Simulation summary

Compound & Space group & System & Functional & Result \\
\hline
NiAs-type NiTe & P63/mmc & partner: MgO(001) & a learned potential, on a structure that it relaxed and DFT didn't & MLIP work of adhesion to MgO(001) (MLIP-relaxed structure, no DFT relaxation) 0.26 J m⁻²; wetting ratio with the (001) surface of MgO predicted by a machine-learning force field on a geometry optimised by that force field and not by DFT 0.25; γ_int with MgO(001) (MLIP energy and relaxed geometry, no DFT relaxation) 1.45 J m⁻² \\
orthorhombic Ti3Sn & - & partner: MgO(001) & a learned potential, on a structure that it relaxed and DFT didn't & MLIP work of adhesion to MgO(001) (MLIP-relaxed structure, no DFT relaxation) 0.62 J m⁻² \\
Sc2CoCuSn2 & P3m1 & partner: MgO(001) & a learned potential, on a structure that it relaxed and DFT didn't & MLIP work of adhesion to MgO(001) (MLIP-relaxed structure, no DFT relaxation) 0.82 J m⁻²; wetting ratio with the (001) surface of MgO predicted by a machine-learning force field on a geometry optimised by that force field and not by DFT 0.24 \\